According to PBEsol+D3, Mg$_{2}$In$_{2}$O$_{5}$ (P6$_{3}$/mmc) (remark: doubtful) has a hole effective mass (harmonic mean over directions) of 3.572 m_0. According to TASK, KAg$_{2}$SbCl$_{6}$ (R3) (remark: doubtful) has a hole effective mass (harmonic mean over directions) of 5.447 m_0. At the PBEsol level, RuAsSe (P21) shows a hole effective mass (harmonic mean over directions) of 0.782 m_0. At the PBEsol level, NaHSe (Cc) (remark: doubtful) shows a hole effective mass (harmonic mean over directions) of 1.302 m_0. At the rVV10 level, C$_{22}$H$_{14}$N$_{2}$O$_{2}$S (C2/c) (+1.6% biaxial strain in the (100) plane) (remark: doubtful) shows a hole effective mass (harmonic mean over directions) of 6.321 m_0. At the mBJ level, BiTeF (P3m1) shows a hole effective mass (harmonic mean over directions) of 0.537 m_0 and a median of the energy distribution of optical transitions of 3.977 eV. At the LDA level, C4H5N3S (P-1) (remark: doubtful) shows a hole effective mass (harmonic mean over directions) of 4.348 m_0. According to SCAN, SnPtSe4 (Imma) has a hole effective mass (harmonic mean over directions) of 0.519 m_0. According to r2SCAN, Au$_{2}$MgSiS$_{3}$Se (Cm) has a hole effective mass (harmonic mean over directions) of 0.479 m_0 and a median of the energy distribution of optical transitions of 5.368 eV. According to HSE06+D3(BJ), C$_{7}$H$_{10}$O$_{5}$ (P2$_{1}$) (at 1.5 GPa) (remark: doubtful) has a hole effective mass (harmonic mean over directions) of 5.800 m_0. According to TASK, LuScC$_{3}$N$_{6}$ (Cm) (remark: doubtful) has a hole effective mass (harmonic mean over directions) of 1.478 m_0. At the rVV10 level, C28H10F8S4 (P21/c) (remark: doubtful) shows a hole effective mass (harmonic mean over directions) of 1.690 m_0. According to r²SCAN+D3(BJ), C$_{4}$Br$_{4}$S$_{3}$ (P$\bar{1}$) (at 1 GPa) (remark: doubtful: two programs disagree under rVV10) has a hole effective mass (harmonic mean over directions) of 2.633 m_0. According to GFN1-xTB (tight binding), HfSi$_{4}$C$_{5}$ (R3m) (remark: doubtful) has a hole effective mass (harmonic mean over directions) of 1.945 m_0. At the r2SCAN level, Bi$_{2}$S$_{3}$ (P2$_{1}$/m) shows a hole effective mass (harmonic mean over directions) of 0.763 m_0 and a median of the energy distribution of optical transitions of 3.724 eV. According to r²SCAN-L, SrZrN$_{2}$ (I$\bar{4}$2d) (at 6 GPa) has a hole effective mass (harmonic mean over directions) of 1.028 m_0. According to r²SCAN+D3(BJ)-ATM, C6Cl2N4S2 (P21/c) (at 4 GPa) has a hole effective mass (harmonic mean over directions) of 2.551 m_0. At the r²SCAN+D3(BJ) level, Ti2Sn2S5Se3 (P3m1) shows a hole effective mass (harmonic mean over directions) of 0.195 m_0. At the rVV10 level, NbSeSH (R3m) (-4.5% uniaxial strain along [11-20], other dimensions held) shows a hole effective mass (harmonic mean over directions) of 0.803 m_0, a strain energy of 23.15 meV/atom and a uniaxial normal stress (compression negative) of -10.70 GPa. At the r²SCAN+rVV10 level, ordered Mo$_{0.75}$W$_{0.25}$Te$_{2}$ (Imm2) (+1.5% biaxial strain in the (010) plane) shows a hole effective mass (harmonic mean over directions) of 1.202 m_0, a strain energy of 5.258 meV/atom and an average in-plane stress (σ$_{xx}$ + σ$_{yy}$)/2 (tensile > 0) of 2.220 GPa. According to r2SCAN, gamma-Ge$_{3}$N$_{4}$ (Fd$\bar{3}$m) (-1.6% biaxial strain in the (110) plane) has a hole effective mass (harmonic mean over directions) of 0.876 m_0, a median of the energy distribution of optical transitions of 8.691 eV, a strain energy of 10.18 meV/atom and an average in-plane stress (σ$_{xx}$ + σ$_{yy}$)/2 (tensile > 0) of -10.02 GPa. According to r2SCAN, ordered AgAl$_{0.25}$Ga$_{0.75}$Se$_{2}$ (C2) (on the lattice of Ag4AlGa3S8) (remark: doubtful: the cells may differ in a second way, such as a distortion that only some of them made, so their differences needn't come from the stated change) has a hole effective mass (harmonic mean over directions) of 0.398 m_0. According to mBEEF, AuAlGeSe$_{4}$ (I$\bar{4}$) has a hole effective mass (harmonic mean over directions) of 1.448 m_0. At the PBEsol level, HgMg$_{5}$Se$_{4}$Te$_{2}$ (P3m1) shows a hole effective mass (harmonic mean over directions) of 0.342 m_0. According to LDA, InB$_{6}$Sb$_{7}$ (R3) has a hole effective mass (harmonic mean over directions) of 0.204 m_0. At the r2SCAN level, ordered Cd$_{0.25}$Zn$_{0.5}$Hg$_{0.25}$Te (I$\bar{4}$) shows a hole effective mass (harmonic mean over directions) of 0.168 m_0. According to TM, CuGa$_{2}$PS$_{2}$ (I$\bar{4}$m2) has a hole effective mass (harmonic mean over directions) of 0.365 m_0. At the PBEsol level, hexagonal LiO shows a hole effective mass (harmonic mean over directions) of 2.781 m_0. According to r2SCAN, Mg4Zn3O7 (R3m) (-1.5% biaxial strain in the (11-20) plane) has a hole effective mass (harmonic mean over directions) of 1.288 m_0, a strain energy of 5.257 meV/atom and an average in-plane stress (σ$_{xx}$ + σ$_{yy}$)/2 (tensile > 0) of -5.896 GPa. At the r2SCAN level, Rb$_{2}$CaMgSb$_{2}$ (P$\bar{4}$m2) (on the lattice of Rb2CaMgBi2) (remark: doubtful) shows a hole effective mass (harmonic mean over directions) of 0.908 m_0. According to mBJ, ordered Al$_{0.8}$Ga$_{0.2}$As (I$\bar{4}$) has a hole effective mass (harmonic mean over directions) of 0.285 m_0. At the LDA level, CaAg$_{2}$S$_{2}$ (P$\bar{3}$m1) (at 5 GPa) shows a hole effective mass (harmonic mean over directions) of 0.344 m_0 and a median of the energy distribution of optical transitions of 4.760 eV.